When NbTi3N4 (space group Cmmm) is calculated with PBEsol, the E_f is -1.74 eV atom⁻¹.
We ran LDA on hexagonal lanthanum scandate (space group P-6m2, no. 187) and found that its E_f is -3.56 eV atom⁻¹.
When half-Heusler HfPtGe (space group F-43m) is calculated with PBEsol, the E_f is -1.00 eV atom⁻¹.
We ran PBEsol on GaBAsSb (space group R3m) and found that its E_f is 0.08 eV atom⁻¹.
We ran PBEsol on tetragonal tin monosulfide (space group P42/mmc, no. 131) and found that its E_f is -0.18 eV atom⁻¹. Measurements on SnS (Pnma) find a formation enthalpy of -100 kJ/mol (298 K).
When Pb2SnSSe2 (space group I4mm) is calculated with PET-OMat-S (machine-learned potential), the E_f is -0.51 eV atom⁻¹.
We ran PBE on orthorhombic WNbC2 (space group Pmm2, no. 25) (remark: doubtful: it includes the strain energy of another functional's geometry) and found that its E_f is -0.19 eV atom⁻¹.
When rhombohedral silver bismuth telluride (space group R-3m, no. 166) is calculated with LDA (remark: doubtful: it includes the strain energy of another functional's geometry), the E_f is -0.12 eV atom⁻¹.